DFT results

CaCu9Cd2 (space group P4/mbm) was studied in r²SCAN, where its Fermi-level DOS projected onto Ca 3d orbitals (per eV per Ca atom) equals 0.40, its Fermi-level DOS projected onto Cu 3d orbitals (per eV per Cu atom) equals 0.10 and its Fermi-level DOS projected onto Cd 4d orbitals (per eV per Cd atom) equals 0.009.
Sr2Ti7O16 (space group R-3) was studied in r²SCAN, where its mean Bader charge on strontium atoms equals 1.60 e, its mean Bader charge on titanium atoms equals 2.35 e and its mean Bader charge on oxygen atoms equals -1.23 e.
Ga2AsSe4 (space group P4/nnc) was studied in r²SCAN+rVV10, where its energy separation ΔE to the next valence band equals 0.00 eV.
Within HSE06, C15H17N3O3 (space group P-1) is found to have a calculated energy gap of 4.68 eV.
HfNb3C2As2 (space group P3m1) was studied in r²SCAN, where its 5d orbital population per Hf atom (occupied states) equals 3.0, its 4d orbital population per Nb atom (occupied states) equals 4.1, its DOS-weighted average of E − E_F over occupied Nb 4d states equals -3.65 eV, its 2p orbital population per C atom (occupied states) equals 3.2, its DOS-weighted average of E − E_F over occupied C 2p states equals -4.45 eV and its 4s orbital population per As atom (occupied states) equals 1.5.
Within r²SCAN, NbCo4Ga3 (space group R-3m) is found to have an unscreened Drude plasma energy of 3.02 eV, a smallest principal Drude plasma energy ħω_p of 2.51 eV, a lowest plasmon frequency of 18.68 eV, an absorptance averaged over the solar spectrum in the opaque limit of 48 %, a daylight transmittance of a 10 nm film of 19 % and a hyperbolic spectral bandwidth Δ(ħω) of 0.00 eV.
Ni2IrZn (space group Cm) was studied in r²SCAN, where its shortest Ni–Ir bond length equals 2.52 angstrom and its shortest Ni–Zn bond length equals 2.53 angstrom.
Na3Ce2AcTe6 (space group C2/m) was studied in HSE06, where its calculated min. direct gap equals 2.46 eV.